Formula; Case; Theory; Remark; In 1s binding energy shift without final-state effects, relative to the In average in the defect-free film [eV]; Initial-state In 1s core-level binding energy shift relative to the same atom in the defect-free structure [eV]
amorphous oxide with a metal composition of In:Ga:Zn = 4:1:1; "In atom (bonded to 5 O; 3.55 Å from the defect) at interstitial H (charge -1; as a hydroxyl; nearest metals Zn at 2.5 Å, In at 2.8 Å, In at 2.8 Å, Ga at 3.0 Å and Ga at 3.1 Å)"; DFT (r2SCAN); "not checked against measurements; a learned potential made the glass; it may ionize in a larger cell; metals trap two of the electrons, and in HSE06 such forms are almost never as stable as charge +1; without the cell's charged background, about 0.2 eV higher per unit of positive charge; with the core hole its sign may differ"; 0.32; -0.02